## SrCaSn2Te4 in P2/m, #10
HSE06+SOC results
S_undoped(900 K): -80 uV/K

## Ca2HfZrN4 in P2/m, #10, holes in the valence band
HSE06+SOC results
peak τ-scaled power factor σS²/τ at room temperature under the constraint abs(S) ≥ 100 μV K⁻¹: 5.8 ×10¹⁰ W/(m K² s)
peak τ-scaled power factor σS²/τ at 600 K under the constraint abs(S) ≥ 100 μV K⁻¹: 17 ×10¹⁰ W/(m K² s)

## Sr2Fe2OS2F2 in I4/mmm, at 300 K
DFT (r2SCAN) results
50% quantile of the κL-weighted phonon frequency distribution: 64 cm^-1
90% quantile of the κL-weighted phonon frequency distribution: 245 cm^-1

## MgSnO3 in R3c, #161, holes in the valence band
HSE06+SOC results
maximum S²σ/τ at room temperature: 28 ×10¹⁰ W/(m K² s)
maximum S²σ/τ at 600 K: 41 ×10¹⁰ W/(m K² s)
maximum S²σ/τ at 900 K: 43 ×10¹⁰ W/(m K² s)

## Cs3LaI6 in P42/m, #84
r2SCAN+rVV10 results
specific heat cv at 298 K: 0.190 J/g·K

## Ba3NbF10 in Cmcm, #63
DFT (r2SCAN) results
root-mean-square displacement of barium atoms along a at 298 K: 0.093 Å
RMS atomic displacement (Ba, b axis, 298 K): 0.094 Å
rms thermal displacement of Ba atoms parallel to c at 298 K: 0.101 Å
root-mean-square displacement of niobium atoms along a at 298 K: 0.077 Å
RMS atomic displacement (Nb, b axis, 298 K): 0.081 Å
rms thermal displacement of Nb atoms parallel to c at 298 K: 0.073 Å

## CaAl4S7 in Pmn21, #31
DFT (r2SCAN) results
highest infrared-active longitudinal optical mode frequency: 544 cm^-1

## CaB4O7 in Pmn21, electrons
r2SCAN+SOC results
900 K Seebeck coefficient when doped to 1e+18 carriers per cubic centimeter: -747 uV/K
900 K Seebeck coefficient when doped to 1e+19 carriers per cubic centimeter: -549 uV/K
900 K Seebeck coefficient when doped to 1e+20 carriers per cubic centimeter: -352 uV/K
900 K Seebeck coefficient when doped to 1e+21 carriers per cubic centimeter: -167 uV/K